Calculated properties

Sr2CaLaNi8 (space group R3m) by DFT (r2SCAN) -> density of states within about 0.4 eV of the Fermi level 0.731 states/eV per atom
Ta2TiWCo8 (space group P-4m2) by DFT-LDA (remark: doubtful: the result may owe much to the strain of another method's geometry) -> density of states within about 0.4 eV of the Fermi level 1.611 states/eV per atom, largest spin moment on one atom 0.000 μB
Sc2In3B2N7 (space group I4mm) by DFT (r2SCAN) -> density of states within about 0.4 eV of the Fermi level 0.276 states/eV per atom
CuAsSe4 (space group I41md) by MS-B86bl -> density of states within about 0.4 eV of the Fermi level 0.697 states/eV per atom